First-principles data

Q: What does harmonic transition-state theory on rev-vdW-DF2 give for the CH₃CCHC(CH₃)O* + O* → CH₃CCHC(CH₂)O* + OH* step on the (110) surface of Mo (remark: this method missed its lab check on barriers)?
A: The base-10 logarithm of the per-site forward rate constant in s⁻¹ at 200 °C and unit coverages is -0.9, the base-10 logarithm of the per-site forward rate constant in s⁻¹ at 300 °C and unit coverages is 1.5, the base-10 logarithm of the per-site forward rate constant in s⁻¹ at 400 °C and unit coverages is 3.2 and the log10 of the site-normalized backward rate constant in s⁻¹ at unit coverages, 300 °C is 6.7.

Task: estimate the rev-vdW-DF2//r²SCAN+rVV10 result for the reaction Hf* + F* + SiBr4(g) → HfBr* + SiFBr3(g) at a top Hf atom (originally bonded to 5 F and 1 O) on amorphous HfO₂ surface with an F coverage of 6.7 nm⁻² (lateral cell area of 1.19 nm²) (remark: not checked against measurements; one patch of a glass that a learned potential made; the surface is metastable, as it has a lower form).
Answer: ligand uptake energy (negative = exothermic) -0.29 eV

Q: What does B2GP-PLYP-D3(BJ)//ωB97X-D3(BJ) give for dissociative electron ionisation of an isolated RuOBr molecule into RuBr⁺, atomic oxygen and 2 outgoing electrons (remark: not checked against measurements; a ground state's spin is unsure)?
A: The thermochemical threshold at 0 K is 12.91 eV.

Task: estimate the ωB97M-V//ωB97X-D3(BJ) result for gaseous Rh(thd)(CO)2⁺ (cation of: dicarbonyl(2,2,6,6-tetramethyl-3,5-heptanedionato)rhodium).
Answer: spin multiplicity of the ground state 2

Q: What does r²SCAN give for Fe-doped polar orthorhombic HfO₂ (Pca2₁) with Fe on 18.8% of cation sites and charge-compensating vacancies on 4.69% of O sites (unstressed, a single quasi-random Hf₂₆Fe₆O₆₁ supercell, uniform P reversal in which polar and spacer layers trade places) (remark: the same calculation in r2SCAN+rVV10 missed its lab check; an electronic state is unsure; real films switch at far lower fields)?
A: The forward intrinsic coercive field (maximum-slope estimate from the switching path) is 7.9 MV/cm and the Ec,int from the path's maximum slope, backward direction is 5.7 MV/cm.

Q: What does ωB97M-V//ωB97X-D3(BJ) give for gas-phase negative ion formation via e⁻ + AsOBr₂ → AsBr₂ + O⁻ (remark: not checked against measurements)?
A: The thermochemical threshold at 0 K is 1.79 eV.

Q: What does scalar-relativistic ωB97M-V give for an isolated neutral O–Hg atom pair (lowest state identified, atoms colliding head-on, vs. initial relative kinetic energy) (remark: not checked against measurements)?
A: The internuclear separation at closest approach for E = 1000 eV is 0.4983 Å and the internuclear separation at closest approach for E = 3000 eV is 0.336 Å.

Q: What does rev-vdW-DF2 on r²SCAN+rVV10 geometries give for one Ar atom in low-density amorphous SiO₂ (most favorable site in one cell, center to nearest glass atom 3.52 Å before insertion, shortest contact after insertion 3.52 Å for Ar–O) (remark: not checked against measurements; the glass is a bond-switching model)?
A: The energy of solution from the gas phase (negative if energetically favourable) is -0.22 eV.

Task: estimate the r²SCAN-D4/SMD//B3LYP-D4 result for the aqueous cleavage of the Si-Si bond of SiH3-SiH3 (a cluster model of silicon) by acid hydrolysis with H3O⁺ (reactants plus 3 explicit H2O, etchant conc. 1 M, direct non-adduct route) (remark: this method missed its lab check; the change with temperature is unreliable; probably too high, as the hydronium must stay beside the bond).
Answer: log10 of the pseudo-first-order Eyring rate constant per bond in s⁻¹ at 80 °C and 1 mol/L etchant -12.3 and log10 of the pseudo-first-order Eyring rate constant per bond in s⁻¹ at 160 °C and 1 mol/L etchant -9.3

Q: What does PBE0-D3(BJ)//ωB97X-D3(BJ) give for the gas-phase formation of MoH(O)₂I and Al(CH₃)₂I from MoO₂I₂ and AlH(CH₃)₂ via ligand exchange (remark: not checked against measurements)?
A: The ΔH_rxn at 298 K is -25.2 kJ/mol.

Task: estimate the ωB97M-V//r²SCAN+rVV10 result for H2O adsorbed on a full inhibitor layer of acetic acid (bound by AcOH + OH* → C2H3O2* + H2O; 5.4 per nm²) on a-Al₂O₃ slab with 7.2 surface OH per nm² (lateral cell area: 1.11 nm²) (remark: r2SCAN+rVV10 missed its lab check on layers' densities and losses; one patch of a glass that a learned potential made; the slab has a lower form).
Answer: energy of molecular adsorption, with negative values meaning bound -0.95 eV

Task: estimate the RPBE//r²SCAN+rVV10 result for the reaction O(g) → O(surface) on ruthenium (0001) surface, bare before adsorption, with 15.9 × 10¹⁴ O atoms/cm² adsorbed (lateral cell area of 0.76 nm²) (remark: r2SCAN+rVV10 missed its lab check).
Answer: mean ΔE_rxn from zero up to this coverage -4.67 eV